{"compound": "180° domain wall on (010) in polar orthorhombic (Pca21) ZrO2", "system": "with the tetragonal pattern reversed and the polar layers in register, which is locally Pbca, strained across the polar axis by -3% along a and 0% along b", "method": "DFT (PBEsol)", "remark": "not checked against measurements", "areal energy density of the domain wall [mJ/m²]": -33.1, "domain-wall migration barrier for a one-step shift of the whole wall, with O staying in its cation tetrahedron [mJ/m²]": 315.5, "ΔP across the domain wall with O confined to its cation tetrahedron [μC/cm²]": 116.7}
{"compound": "90° head-to-tail DW on (011) in o-HfO2 (Pca2_1)", "system": "a twin that exchanges b and c, by the operation (-a,c,b)", "method": "DFT (PBEsol)", "remark": "not checked against measurements", "areal energy density of the domain wall [mJ/m²]": 585.4, "domain-wall migration barrier for a one-step shift of the whole wall, with O staying in its cation tetrahedron [mJ/m²]": 129.6, "ΔP across the domain wall with O confined to its cation tetrahedron [μC/cm²]": 77.1}